First-principles data

a free-standing (100) film of 6 cation layers cut from polar orthorhombic (Pca21) HfO2, polar axis c, 1×2 cell, bare, doped with 2 Nd for Hf and 1 O vacancy per 51 Å² cell, dopants in the second cation layer
functional: one-shot HSE06 on r2SCAN+rVV10 orbitals and geometries
remark: the same calculation in r2SCAN+rVV10 missed its lab check; the doped film is only metastable; the doped film is only metastable with the dopants in the middle; includes a rearrangement of a face with the dopants in the middle
segregation energy from the film's middle (negative if favorable): -0.150 eV per Nd

free-standing (100) slab of polar orthorhombic (Pca21) Hf₀.₅Zr₀.₅O₂ with 6 cation layers, polar c axis, alternate Hf and Zr layers, 1 × 2 in-plane cell, bare surfaces, 2 Nd-for-Hf substitution and 1 O vacancy per 51 Å² cell, dopants in the next-to-outermost cation plane at the face that had the lower vacuum level before doping
functional: PBEsol on r2SCAN+rVV10 geometries
remark: the same calculation in r2SCAN+rVV10 missed its lab check; the doped film is only metastable; the doped film is only metastable with the dopants in the middle
segregation energy from the film's middle (negative if favorable): -0.019 eV per Nd

a free-standing (101) film of 6 cation layers cut from tetragonal (P42/nmc) ZrO2, indexed on a 3.6 × 3.6 × 5.2 Å cell, bare, doped with 2 Nd for Zr and 1 O vacancy per 45 Å² cell, dopants in the outermost cation layer
functional: one-shot HSE06 on r2SCAN+rVV10 orbitals and geometries
remark: the same calculation in r2SCAN+rVV10 missed its lab check; the doped film is only metastable with the dopants in the middle; includes a rearrangement of a face with the dopants in the middle
segregation energy from the film's middle (negative if favorable): -0.826 eV per Nd